Calculated properties

Ta4W2Mo3 (space group P-3m1), (10-10) surface, 15.6 Å film / HSE06 (remark: doubtful: it includes the strain energy of another functional's geometry) / surface energy σ 3.51 J/m2